First-principles data

Mg at the Ru/TiN coincidence phase boundary, (0001) plane of Ru against the Ti-terminated (111) plane of TiN, one solute atom per 1.01 nm², matched at 16:13 surface cells, rotated by 13.9°, TiN strained by 0.3% and 0.3%; GGA-PBEsol (remark: the same calculation in r2SCAN missed its lab check; an idealized interface, with no sites tried inside the TiN; the conductor would break within itself first); Rice-Wang change in cleavage work per impurity atom (negative when embrittling), impurity left on the Ru side of the cleaved interface -1.53 eV
4H-silicon carbide, N-P pair (N_C–P_C), in its lowest form at each charge; r²SCAN (remark: not checked against measurements); lowest eigenvalue of the elastic dipole tensor in charge state 0 (positive for lattice expansion) 12.0 eV; P2 (q = 0), elastic dipole tensor eigenvalue with P1 ≤ P2 ≤ P3 (positive for expansion) 13.7 eV; largest principal value of the elastic dipole tensor in charge state 0 (positive for lattice expansion) 19.7 eV
tetragonal Al1 In1 P2 in P-4m2, no. 115, Ta in an interstitial position, with the pure elements as reservoirs; rev-vdW-DF2 with HSE06 band edges (remark: a lower state may be missing; not checked against measurements); formation energy (EF = Eg/2) 3.90 eV; favoured charge state with the Fermi energy at the middle of the band gap 1 e
Ir(111) with one fcc-bound O atom per four top-layer Ir atoms (2×2 periodicity), Cl atom (in Cl4Nb; bonded to Nb, and to Ir of the surface; Cl-Nb 2.52 Å, Cl-surface Ir 2.42 Å; one of 2 alike) of reacted NbCl5 (split into Cl4Nb (on Ir and O) and Cl (on Ir)), coverage 0.98 per nm²; r2SCAN on r2SCAN+rVV10 geometries (remark: other products may be lower); ground-state partial charge on Cl from Bader analysis -0.46 e; QTAIM charge of Cl in the presence of the core hole, including the hole's charge 0.02 e; adsorbate's uptake of Bader electrons in response to core ionisation (overstates the charge transfer) 0.69; range of initial-state Cl 2p3/2 core-level shifts among like atoms (max − min) 0.14 eV